{"formula": "ordered Sc0.4In0.4Ga0.2N", "sg": "Immm", "xc": "SevenNet-l3i5 (machine-learned potential)", "atomic volume [Å3/atom]": 12}